Simulation summary

## orthorhombic Ti8Al7Ge in Fmmm, pair arrangement: intermediate
DFT-PBEsol results
N(E) within ~0.4 eV of E_F: 0.828 states/eV per atom
energy change ΔE on forming the pair from isolated defects: 0.047 eV

## monoclinic Hf3S2SeTe3 in Cm, Bi atom occupying a Hf lattice site (Bi_Hf) (next to 2 S, 1 Se and 3 Te), 1 out of 9
vdW-DF results
N(E) within ~0.4 eV of E_F: 0.205 states/eV per atom

## tetragonal Ti5GaSb2 in I4/mcm, neutral Ga vacancy (V_Ga), supercell size: 32 atoms
HISS results
N(E) within ~0.4 eV of E_F: 0.564 states/eV per atom

## L10 NiPt in P4/mmm, Zn substituting for Ni, 1 in 16
DFT-r2SCAN results
N(E) within ~0.4 eV of E_F: 0.991 states/eV per atom
spin polarisation near the Fermi level: -59.20 %
total spin moment m_s of the cell: 19.43 μB
maximum site-projected spin moment: 1.022 μB

## Ga7AlN6P2 in Cm, Si substituting for P (next to 1 Al and 3 Ga), 1 in 4
DFT-PBEsol results
N(E) within ~0.4 eV of E_F: 0.049 states/eV per atom

## tetragonal Ca2Pd3Al4Ge in P-4m2, Y atom occupying a Ca lattice site (Y_Ca), 1 out of 8
HISS results
N(E) within ~0.4 eV of E_F: 0.363 states/eV per atom

## tetragonal Ra2LaMoO6 in I4/mmm, F atom occupying an O lattice site (F_O), 1 out of 18
DFT-r2SCAN results
N(E) within ~0.4 eV of E_F: 0.491 states/eV per atom

## tetragonal YAuGa6 in P4/mmm, neutral C interstitial defect (C_i), supercell size: 32 atoms
DFT-PBEsol results
N(E) within ~0.4 eV of E_F: 0.335 states/eV per atom

## D0c Pt3Al, Li atom occupying an Al lattice site (Li_Al), 1 out of 8
DFT (LDA) results
remark: doubtful: the cell's symmetry or starting geometry may have kept it from a lower structure
N(E) within ~0.4 eV of E_F: 0.626 states/eV per atom

## hexagonal YAgAl in P-6m2, neutral Y-on-Ag antisite defect (Y_Ag), supercell size: 36 atoms
AM05 results
N(E) within ~0.4 eV of E_F: 0.653 states/eV per atom

## cubic Nb6RuAu in Pm-3, neutral Ru vacancy (V_Ru), supercell size: 32 atoms
DFT-r2SCAN results
N(E) within ~0.4 eV of E_F: 0.927 states/eV per atom

## ZrTi2TaN4 in P2/m, Sn substituting for Zr, 1 in 4
DFT-r2SCAN results
N(E) within ~0.4 eV of E_F: 0.410 states/eV per atom

## tetragonal Sc3PdAg2 in P4/mmm, neutral Pd vacancy (V_Pd), supercell size: 24 atoms
DFT-HSE06 results
N(E) within ~0.4 eV of E_F: 0.628 states/eV per atom

## monoclinic Y4SiSeS2 in P2/m
DFT-PBEsol results
N(E) within ~0.4 eV of E_F: 0.325 states/eV per atom

## orthorhombic Ta5Au in Cmmm
DFT-PBEsol results
N(E) within ~0.4 eV of E_F: 0.897 states/eV per atom

## triclinic La4RuGa2 in P1, neutral Ru-on-La antisite defect (Ru_La) (site 4 of 8), supercell size: 28 atoms
OFR2 results
remark: doubtful: a reported test of magnetic order or of stability may not show what is said of it
N(E) within ~0.4 eV of E_F: 0.861 states/eV per atom

## LaScIn in P4/nmm
DFT (LDA) results
N(E) within ~0.4 eV of E_F: 1.233 states/eV per atom

## rhombohedral Zr5S8 in R-3m, Cl atom occupying a S lattice site (Cl_S) (4-fold site), 1 out of 32
DFT-PBEsol results
N(E) within ~0.4 eV of E_F: 0.404 states/eV per atom

## hexagonal Ni6InSb in P-6m2
MS1 results
N(E) within ~0.4 eV of E_F: 0.908 states/eV per atom

## tetragonal Ba2MgZn3Si4 in P-4m2, La atom occupying a Ba lattice site (La_Ba), 1 out of 8
DFT-HSE06 results
N(E) within ~0.4 eV of E_F: 0.178 states/eV per atom

## rhombohedral Mo2CrMn3 in R-3m, Ni atom occupying a Cr lattice site (Ni_Cr), 1 out of 4
optPBE-vdW results
N(E) within ~0.4 eV of E_F: 1.310 states/eV per atom

## trigonal HfZr4TiN6 in P3m1, O atom occupying a N lattice site (O_N) (site 1 of 6), 1 out of 18
DFT-r2SCAN results
N(E) within ~0.4 eV of E_F: 0.335 states/eV per atom

## rhombohedral SrHfZr2N4 in R3m, neutral Hf vacancy (V_Hf), supercell size: 32 atoms
DFT-r2SCAN results
N(E) within ~0.4 eV of E_F: 0.177 states/eV per atom

## layered perovskite Sr2RuO4 in I4/mmm, N substituting for O (next to 1 Ru), 1 in 20
DFT-HSE06 results
N(E) within ~0.4 eV of E_F: 0.152 states/eV per atom